Compound, Case, Method, Remark, Result
BaTiO3 perovskite with 1 Ca on Ti sites and 1 oxygen vacancy per 8 f.u., "lowest-energy configuration found, zero stress, space group P1, pseudocubic axes with a ≤ b ≤ c", DFT-PBEsol, the same calculation in PBEsol on the r2SCAN+rVV10 structure missed its lab check; a lower form of the perovskite cell exists; functionals give different space groups, optical dielectric constant ε_opt (E ∥ a) 5.52; high-frequency relative permittivity ε_∞ in the b direction 5.07; high-frequency relative permittivity parallel to the c axis 5.11
non-crystalline InGaZnO4 formed by cooling at 270 kelvin per picosecond, "In atom (with a share of the trapped electrons; neighbours O at 2.20, 2.23 and 2.25 Å; nearest metal Zn at 2.69 Å; 4.03 Å from the defect) at interstitial H (charge -1; as a hydroxyl; nearest metals Zn at 2.5 Å, Ga at 2.8 Å, In at 2.9 Å, Zn at 3.0 Å and Ga at 3.1 Å)", LAK on r2SCAN geometries, "such values missed their lab check, which had only other elements; a learned potential made the glass; metals trap two of the electrons, and in HSE06 such forms are almost never as stable as charge +1; includes a lasting rearrangement of the glass", ¹¹⁵In C_Q -398 MHz; electric-field-gradient (EFG) asymmetry η 0.26
"wurtzite GaN with 25% Sc on the cation sublattice, the Sc atoms filling neighboring basal planes in turn", "mechanically free, Ga36Sc12N48 cell, homogeneous polarity inversion along the layered hexagonal pathway", DFT-PBEsol, -, "½ΔP on switching, c-axis component 123.7 μC cm⁻²"
amorphous gallium zinc oxide with an atomic Ga:Zn ratio of 1:2, "O atom (bonded to 4 Zn at 1.94 to 2.00 Å) (the higher in coupling of 2 such), no defects, quench #2", HSE06 on r2SCAN geometries, such values missed their lab check; a learned potential made the glass, ¹⁷O NMR quadrupolar coupling parameter C_Q 1.91 MHz